At the r²SCAN level, BaRh2Sn2 [I4/mmm] shows a Ba 5d partial density of states at the Fermi level per eV per Ba atom of 0.27, a Rh 4d partial density of states at the Fermi level per eV per Rh atom of 0.32, a Sn 5s partial density of states at the Fermi level per eV per Sn atom of 0.032 and a Sn 5p partial density of states at the Fermi level per eV per Sn atom of 0.28.

At the r2SCAN+rVV10 level, Ca3Sc2Bi4 [C2/m] shows a spectral reflectance R(λ) at 450 nm of 41 %, a spectral reflectance R(λ) at 550 nm of 43 %, a spectral reflectance R(λ) at 633 nm of 45 % and a spectral reflectance R(λ) at 650 nm of 45 %.

According to r²SCAN, Sc2Os5B4 [Pbam] has a second-order elastic constant C11 of 493 GPa, a second-order elastic constant C12 of 188 GPa, a second-order elastic constant C13 of 204 GPa, a second-order elastic constant C22 of 499 GPa, a second-order elastic constant C23 of 165 GPa and a second-order elastic constant C33 of 547 GPa.

According to r²SCAN, Ca6Pd2Si [P-62m] has an average volume of calcium atoms by Bader partitioning of 16.7 Å³, an average volume of palladium atoms by Bader partitioning of 48.7 Å³ and an average volume of silicon atoms by Bader partitioning of 49.6 Å³.

According to r2SCAN+U, K2Mn3F8 [C2/m] has an effective density of states in the valence band at room temperature of 4e+20 cm^-3 and a spacing between the uppermost valence band and the next one of like spin of 0.21 eV.

At the r2SCAN+rVV10 level, Rb4AuHBr2 [P2/m] shows an energy spacing of the two uppermost valence bands of 0.73 eV.

According to r2SCAN+rVV10, La6Bi2Sb3Se [C2/m] has a second-order elastic constant C46 of -9.1 GPa.

At the r2SCAN+U+rVV10 level, Rb2WBr2F4 [I4/mmm] shows a volume of 22.8 Å³ per atom.

At the r2SCAN+rVV10 level, Sr3GeO [Imma] shows an electron effective mass m* of 0.21 m_0.

At the r²SCAN level, Sc2TiZnC [P4/mmm] shows an imaginary part of the dielectric constant due to interband transitions at 3 eV of 14 and an imaginary part of the dielectric constant due to interband transitions at 5 eV of 10.

According to r²SCAN, Er5Pd2In4 [Pbam] has a Bader partial charge averaged over Er sites of 1.44 e, a Bader partial charge averaged over Pd sites of -1.58 e and a Bader partial charge averaged over In sites of -1.01 e.

At the r²SCAN level, HfTiAu [P4/nmm] shows a density of states at the Fermi energy including spin-orbit interaction of 0.54 per eV per atom.